Computed values

vdW-DF-cx predicts that a neutral P interstitial in MgV2P2O10 [C2/m] (30-atom cell) has a net spin magnetization integrated over the cell of 7 Bohr magnetons and a maximum site-projected spin moment of 2.201 Bohr magnetons.
DFT-r2SCAN gives tetragonal RhCu$_5$ [P4/mmm] a ΔE$_f$ of 0.04 eV/atom.
DFT-HSE06 gives the $\mathrm{H_{i}}^{0}$ defect in tetragonal Ca$_4$GeSe$_5$ [I4] (supercell of 30 atoms) (remark: doubtful: the run may have ended in a false, metastable or unconverged electronic or spin state) a theoretical largest spacing between adjacent energy levels near the Fermi level of 1.258 eV, a theoretical occupied-unoccupied gap of 0.000 eV, a net spin magnetization integrated over the cell of 0.000 Bohr magnetons and a maximum site-projected spin moment of 0.000 Bohr magnetons.
rSCAN gives orthorhombic Cs$_2$AlH$_3$F$_2$ [Amm2] (remark: doubtful: it includes the strain energy of another functional's geometry) an enthalpy of mixing ΔH$_{mix}$ from the P4/mmm end members Cs$_2$AlF$_5$ and Cs$_2$AlH$_5$ of 20.39 meV per atom.
PBEsol+D3(BJ) predicts that monoclinic HgZn$_2$Te$_3$ [Cc] has a theoretical E$_g$ of 0.56 eV.
DFT-r2SCAN predicts that the $\mathrm{Hf_{In}}$ defect (7-fold site) in cubic Pd$_3$In$_7$ [Im$\bar{3}$m] (substitution level 1/28) has an a-axis lattice constant of 9.495 angstrom, an avg. dopant–NN distance (7 neighbors) of 2.925 angstrom and an atomic volume change ΔΩ/Ω$_0$ of -0.142 %.
DFT-PBEsol predicts that the $\mathrm{V_{Br}}^{0}$ defect (site 1 of 2) in rhombohedral KScIn$_2$Br$_6$ [R3] (supercell of 30 atoms) (remark: doubtful) has a net spin magnetization integrated over the cell of 1.001 Bohr magnetons.
MACE-MPA-0 (machine-learned potential) predicts that tetragonal Ag$_2$HgO$_4$ [I4$_1$/a] has a C$_{44}$ of 29.14 GPa, a Poisson's ratio (Voigt–Reuss–Hill average) of 0.347, a polycrystalline P-wave velocity of 3.714 km/s, a transverse acoustic velocity v$_T$ in polycrystalline form of 1.795 km/s and a θ$_D$ from elastic constants of 251.8 K.
DFT (LDA) gives the (100) surface plane of tetragonal TlGaSe$_2$ [I4/mcm] (film 11.9 angstroms in thickness) an ionization potential of 5.95 eV.
DFT-r2SCAN predicts that the (010) surface plane of orthorhombic Y$_7$Pd$_2$Se$_2$ [Imm2] (film 22.7 angstroms in thickness) has a theoretical E$_g$ of 0.00 eV.
optB88-vdW predicts that a neutral Al-on-Ga antisite (site 2 of 2) in Ga6AlSb7 [R3] (28-atom cell, from the pure elements) (remark: doubtful: it includes the strain energy of another functional's geometry) has an energy of formation of -0.23 eV.
DFT-r2SCAN predicts that the (11$\bar{2}$0) surface plane of hexagonal Nb$_2$CN [P6$_3$/mmc] (film 7.8 angstroms in thickness) has an average nearest-neighbor distance of 2.129 angstrom, a geometric slab thickness excluding atomic radii of 6.274 angstrom and a shortest interatomic distance d$_{min}$ of 2.077 angstrom.